fergusonite-type EuNbO4, Ti-for-Eu substitution (Ti_Eu), 1 in 4 | DFT (PBEsol) | density of states within about 0.4 eV of the Fermi level: 0.841 states/eV per atom | spin polarisation near the Fermi level: 99.99 % | net spin moment of the cell: 19 μB | largest spin moment on one atom: 6.263 μB
Sb3Se4 (R-3m), S-for-Se substitution (S_Se) (3-fold site), 1 in 16 | BEEF-vdW | density of states within about 0.4 eV of the Fermi level: 0.409 states/eV per atom
YTaN2 (R-3m), O-for-N substitution (O_N), 1 in 14 | r2SCAN meta-GGA | density of states within about 0.4 eV of the Fermi level: 0.326 states/eV per atom
Y5Ir2Sb (I4/mcm), La-for-Y substitution (La_Y) (3-fold site), 10% La | v2-sregTM | density of states within about 0.4 eV of the Fermi level: 0.881 states/eV per atom
TaRh2Ga (P4/mmm) | HSE06 hybrid DFT | density of states within about 0.4 eV of the Fermi level: 0.385 states/eV per atom
NbW2SnS8 (P3m1), Cr-for-W substitution (Cr_W) (site 2 of 2), 1 in 6 | r2SCAN meta-GGA (remark: doubtful: the cells may be in different spin or electronic states, so their differences needn't come from the stated change) | density of states within about 0.4 eV of the Fermi level: 0.162 states/eV per atom | net spin moment of the cell: 2.448 μB
Pt2Ge (P31m), Nb-for-Pt substitution (Nb_Pt) (11-fold site), 1 in 18 | r2SCAN meta-GGA | density of states within about 0.4 eV of the Fermi level: 0.316 states/eV per atom
MnCo2Al4 (R-3m), Fe substituting for Mn, 1 in 6 | r2SCAN meta-GGA | density of states within about 0.4 eV of the Fermi level: 0.412 states/eV per atom | spin polarisation near the Fermi level: 5.02 % | net spin moment of the cell: 0.131 μB | largest spin moment on one atom: 3.250 μB
La2Pd3InSn4 (P-4m2), neutral In interstitial, 30-atom cell | r2SCAN meta-GGA | density of states within about 0.4 eV of the Fermi level: 0.396 states/eV per atom
La13Zn2 (P-1), neutral Zn vacancy, 30-atom cell | r2SCAN meta-GGA | density of states within about 0.4 eV of the Fermi level: 1.373 states/eV per atom
MoN (P3m1), Sn-for-Mo substitution (Sn_Mo), 1 in 18 | optPBE-vdW | density of states within about 0.4 eV of the Fermi level: 0.558 states/eV per atom
ScCo4Al (F-43m), Ga-for-Co substitution (Ga_Co), 1 in 16 | DFT (PBEsol) | density of states within about 0.4 eV of the Fermi level: 1.146 states/eV per atom | spin polarisation near the Fermi level: -38.35 % | largest spin moment on one atom: 1.025 μB
HfTi2ZrO (P4/mmm) | HSE06 hybrid DFT | density of states within about 0.4 eV of the Fermi level: 0.551 states/eV per atom
Ti4ZnAl11 (P4mm), Ga-for-Al substitution (Ga_Al) (site 6 of 7), 4.55% Ga | HSE06 hybrid DFT | density of states within about 0.4 eV of the Fermi level: 0.277 states/eV per atom
Zr2V3Ir (R-3m), Pt-for-Ir substitution (Pt_Ir), 12.5% Pt | MGGAC (remark: doubtful: the average over energy may be far from the value at the Fermi level itself, and can even change the other way) | density of states within about 0.4 eV of the Fermi level: 0.722 states/eV per atom
Nb5Rh (P2/m) | HSE06 hybrid DFT | density of states within about 0.4 eV of the Fermi level: 0.652 states/eV per atom